## In-Ga-Zn oxide (amorphous, 1:2:1 metal atomic ratio), O atom (bonded to 1 In and 2 Ga; 3.63 Å from the defect) at interstitial H (charge +1; as a hydroxyl; nearest metals Ga at 2.3 Å, Ga at 2.6 Å, In at 2.7 Å, Ga at 2.8 Å and In at 3.0 Å)
HSE06 on r2SCAN geometries results
remark: such values missed their lab check; a learned potential made the glass
electric quadrupole coupling constant C_Q of the O-17 nucleus: 5.80 MHz